Simulation summary

| crystal | symmetry | case | theory | IP [eV] |
|---|---|---|---|---|
| KSbO3 | R-3 | (0001) surface | r2SCAN | 4.15 |